Computed values

According to DFT-r2SCAN, ScV$_3$FeO$_8$ (Cmc2$_1$) has a magnetization M of 0.18 μ_B/atom.
According to rVV10, RuMnO4 (Cmmm) (remark: doubtful) has a magnetization M of 0.23 μ_B/atom.